1. CuAg2SbTe4 (Cmmm): LDA volume 24 Å³/atom
2. VAl (#65): r2SCAN volume 14 Å³/atom